First-principles data

HSE06 on r2SCAN geometries run on amorphous In-Ga mixed oxide with a molar In-to-Ga ratio of 2:1, In atom (bonded to 6 O; 3.50 Å from the defect) at an O vacancy (charge +2; the missing O was bonded to 4 In; nearest metals In at 2.2 Å, In at 2.4 Å, In at 2.6 Å, In at 2.7 Å and In at 3.5 Å) (remark: such values missed their lab check, which had only other elements; a learned potential made the glass; the sign means little, as η is near 1) finished: indium-115 quadrupolar coupling C_Q = -126 MHz
HSE06 on r2SCAN geometries run on amorphous indium gallium zinc oxide with an atomic ratio of In:Ga:Zn = 1:3:6, In atom (with a share of the trapped electrons; neighbours O at 2.14, 2.18 and 2.23 Å; nearest metal Ga at 2.65 Å; 2.83 Å from the defect) at interstitial H (charge -1; as a hydroxyl; nearest metals Zn at 2.6 Å, Zn at 2.6 Å, Zn at 2.6 Å, Ga at 2.7 Å and Zn at 2.7 Å) (remark: such values missed their lab check, which had only other elements; a learned potential made the glass; metals trap two of the electrons, and in HSE06 such forms are almost never as stable as charge +1; includes a lasting rearrangement of the glass) finished: indium-115 quadrupolar coupling C_Q = 315 MHz, electric field gradient asymmetry parameter = 0.80
LAK on r2SCAN geometries run on amorphous In-Ga mixed oxide with a molar In-to-Ga ratio of 1:2, In atom (bonded to 4 O; to 5 O without the defect; 2.53 Å from the defect) at an O vacancy (charge 0; the missing O was bonded to 2 In and 1 Ga; nearest metals In at 1.8 Å, Ga at 1.8 Å, In at 2.5 Å, Ga at 3.6 Å and Ga at 3.6 Å) (remark: such values missed their lab check, which had only other elements; a learned potential made the glass) finished: indium-115 quadrupolar coupling C_Q = -330 MHz
r2SCAN with semicore states run on amorphous In-Zn oxide (In:Zn = 2:1), In atom (bonded to 5 O at 2.04 to 2.15 Å), defect-free, quenched sample 8 (remark: such values missed their lab check, which had only other elements; a learned potential made the glass) finished: indium-115 quadrupolar coupling C_Q = 262 MHz
HSE06 on r2SCAN geometries run on amorphous indium gallium zinc oxide with an atomic ratio of In:Ga:Zn = 3:2:1, In atom (bonded to 6 O; 3.74 Å from the defect) at interstitial H (charge +1; as a hydroxyl; nearest metals Ga at 2.4 Å, Zn at 2.4 Å, Zn at 2.6 Å, In at 2.6 Å and In at 2.7 Å) (remark: such values missed their lab check, which had only other elements; a learned potential made the glass) finished: indium-115 quadrupolar coupling C_Q = -180 MHz
LAK on r2SCAN geometries run on In2O3 (amorphous), In atom (bonded to 6 O at 2.15 to 2.38 Å) (the lower in coupling of 2 such), quenched structure 5, no defects (remark: such values missed their lab check, which had only other elements; a learned potential made the glass) finished: indium-115 quadrupolar coupling C_Q = -171 MHz
LAK on r2SCAN geometries run on amorphous In-Zn mixed oxide with a molar In-to-Zn ratio of 5:1, In atom (bonded to 6 O; to 5 O without the defect; 3.61 Å from the defect) at an O vacancy (charge +2; the missing O was bonded to 3 In and 1 Zn; nearest metals Zn at 1.3 Å, In at 2.3 Å, In at 2.4 Å, In at 2.9 Å and Zn at 3.2 Å) (remark: such values missed their lab check, which had only other elements; a learned potential made the glass; includes a lasting rearrangement of the glass) finished: indium-115 quadrupolar coupling C_Q = -203 MHz
r2SCAN with semicore states run on amorphous In-Ga mixed oxide with a molar In-to-Ga ratio of 1:1, In atom (bonded to 6 O at 2.05 to 2.59 Å), quenched structure 5, no defects (remark: such values missed their lab check, which had only other elements; a learned potential made the glass; the sign means little, as η is near 1) finished: indium-115 quadrupolar coupling C_Q = 86 MHz
HSE06 on r2SCAN geometries run on amorphous indium gallium zinc oxide with an atomic ratio of In:Ga:Zn = 10:1:1, In atom (neighbours O at 2.14, 2.25, 2.25, 2.41 and 2.57 Å; H at 1.75 Å; nearest metal Zn at 3.06 Å; 1.75 Å from the defect) at an O vacancy holding one H (charge -1; as H on metal; the missing O was bonded to 4 In; nearest metals In at 2.0 Å, In at 2.5 Å, In at 2.5 Å, Ga at 2.7 Å and In at 3.2 Å) (remark: such values missed their lab check, which had only other elements; a learned potential made the glass; it may ionize in a larger cell; metals trap two of the electrons, and in HSE06 such forms are almost never as stable as charge +1; includes a lasting rearrangement of the glass) finished: indium-115 quadrupolar coupling C_Q = -461 MHz, electric field gradient asymmetry parameter = 0.29